rev-vdW-DF2 predicts that the transition state for diffusion of F into the Si/Ti-terminated C54-TiSi2(131) surface (axes a < b < c, the most weakly bound atom of an adsorbed layer of 5.4 F atoms/nm² (4 per cell), with the others left on the surface, between its most stable site up to 2.15 Å deep and that 2.15 to 4.3 Å deep) (remark: the saddle leads to a state with a displaced host atom) has a ν_⊥(F) (lower of two modes perpendicular to the path, fixed host) of 338 cm-1 and a F vib. freq. (fixed host, higher of 2 modes ⊥ to path) of 399 cm-1.
DFT (r2SCAN) predicts that one additional F atom incorporated in an amorphous Ti42C17N41 matrix (in one cell, at the most stable site, with nearby atoms Ti 2.01, Ti 2.07, Ti 2.26 Å away) (remark: a most stable site has a host atom moved to another place, and a lower one may have been missed; a learned potential made the glass) has a wavenumber of the lowest of three localised fluorine modes in a rigid host of 273 cm-1, a middle of the three F normal-mode frequencies in a rigid host of 363 cm-1 and a highest of the three normal-mode frequencies of fluorine in a rigid host of 384 cm-1.
rev-vdW-DF2 predicts that subsurface interstitial F under the Ru(10-11) surface (1.5 F atoms/nm², most stable site up to 2.15 Å deep) has a wavenumber ν̃ of the lowest of three localised fluorine vibrations in a static lattice of 267 cm-1, a second lowest of the three F normal-mode frequencies in a rigid host of 518 cm-1 and a highest of the three F normal-mode frequencies in a rigid host of 586 cm-1.
rev-vdW-DF2 predicts that F absorbed interstitially just beneath the TiSi(210) surface with Si/Ti termination (axes b < c < a, the most weakly bound atom of an adsorbed layer of 5.1 F atoms/nm² (5 per cell), with the others left on the surface, most stable site up to 2.15 Å deep) has a wavenumber ν̃ of the lowest of three localised fluorine vibrations in a static lattice of 289 cm-1, a second lowest of the three F normal-mode frequencies in a rigid host of 333 cm-1 and a highest of the three F normal-mode frequencies in a rigid host of 365 cm-1.
rev-vdW-DF2 predicts that F adsorbed on Cu(111) (the most weakly bound atom of an adsorbed layer of 5.9 F atoms/nm² (3 per cell), with the others left on the surface, most stable site) has a wavenumber ν̃ of the lowest of three localised fluorine vibrations in a static lattice of 119 cm-1, a second lowest of the three F normal-mode frequencies in a rigid host of 147 cm-1 and a highest of the three F normal-mode frequencies in a rigid host of 319 cm-1.